1. bare Ru(0001) slab, surface Ru atom (bonded to 9 Ru, and to Si and I of the adsorbate; 0.1 Å above the adsorbate-free surface's top heavy atom) beside reacted SiH2I2 (split into Si (on Ru), 2 × H (on Ru) and 2 × I (on Ru)), coverage 0.99 × 10¹⁴ cm⁻²: r2SCAN+rVV10 (remark: other products may be lower) shortest bond length Ru-Ru 2.63 Å, longest bond length Ru-Ru 2.82 Å, bond length Ru-Si (to the adsorbate) 2.45 Å, bond length Ru-I (to the adsorbate) 2.74 Å